First-principles data

formula	space group	case	method	interatomic distance of the most elongated In-As neighbor pair at 33% strain in tension [angstrom]	interatomic distance of the most elongated In-As neighbor pair at 36% strain in tension [angstrom]	interatomic distance of the most elongated In-As neighbor pair at 39% strain in tension [angstrom]	interatomic distance of the most elongated In-As neighbor pair at 42% strain in tension [angstrom]	interatomic distance of the most elongated In-As neighbor pair at 45% strain in tension [angstrom]
InAs	F-43m	in uniaxial strain normal to (100), lateral lattice held	r2SCAN	2.965	2.997	3.029	3.061	3.094